HSE06 hybrid DFT predicts that Ac2ScGaO6 [R-3] has a calculated lowest direct bandgap of 6.17 eV.